Calculated properties

step from cyclo[C(CH3)(O)CHCCHCH]* and O* (initial state) to cyclo[C(CH3)(O)CHCCCH]* and OH* (final state) on the Rh(100) facet
functional: rev-vdW-DF2
remark: not checked against measurements
ΔE of reaction with adsorbates at infinite separation: 0.09 eV

loss of one H atom from adsorbed CH2CHCH to the Ir(100) surface, leaving CHCHCH* and H*
functional: RPBE//rev-vdW-DF2
remark: not checked against measurements
ΔE of reaction with adsorbates at infinite separation: -0.53 eV